Simulation summary

Formula, Space group, Case, Functional, Remark, Result
Pb1 Pd3 Te4, Pmmm, -, GGA-PBEsol, doubtful: it includes the strain energy of another functional's geometry, formation energy -0.12 eV per atom
Au3 In2, C2/m, -, GGA-PBEsol, -, volume 19.4 Å³ per atom
Ga3P2As, P3m1, "+1.6% biaxial strain in the (0001) plane, other dimensions held", GGA-PBEsol, -, mean distance to the nearest neighbour 2.386 Å; shortest distance from P to its first shell of neighbours 2.364 Å; longest distance from P to its first shell of neighbours 2.406 Å
GeSe, -, "sheet, +1% biaxial strain in its plane", HSE, -, calculated band gap 2.99 eV
ordered W0.5Mo0.5Te2, Pm, "+3% biaxial strain in the (001) plane, other dimensions held", PBE+D3(BJ), -, mean distance to the nearest neighbour 2.746 Å; shortest distance from Te to its first shell of neighbours 2.697 Å; longest distance from Te to its first shell of neighbours 2.875 Å
C2 N3 Nb2 W3, Pm, -, PET-OMat-S (machine-learned potential), -, formation energy -0.57 eV per atom
Ni6 Pd1, R-3, +1.5% shear strain between [1-100] and [0001], MACE-MPA-0 (machine-learned potential), -, energy relative to the unstrained cell 0.583 meV/atom; shear stress 1.078 GPa
Bi2Se3, -, sheet, r²SCAN, -, calculated band gap 1.20 eV
HfRuMoN3, I4mm, at 8 GPa, revPBE, -, density of states within about 0.2 eV of the Fermi level 0.798 states/eV per atom
Ga1 Na1 Se1 Te1, R3m, -, PBE+D3(BJ), doubtful, volume 30.1 Å³ per atom
ordered In0.5Al0.5As, P-4m2, on the lattice of InAlP2, GW (G0W0@PBE), -, calculated smallest direct gap 2.110 eV
ordered LiAl0.5In0.5I3, Fm-3m, on the lattice of Li2ScInI6, GGA-PBE, -, mean distance to the nearest neighbour 3.170 Å; mean distance from the Al site to its 6 nearest neighbours 2.808 Å